DFT results

LiCuP2N4 (I-4) by AFQMC on cohesion (against r2SCAN) -> change in cohesive energy on going from DFT to auxiliary-field QMC 0.03 eV atom⁻¹